DFT results

Q: What does r2SCAN give for Ta4WZr2C7 [Cm] (on the lattice of Ta4WTi2C7)?
A: The density of states within about 0.4 eV of the Fermi level is 0.258 states/eV per atom.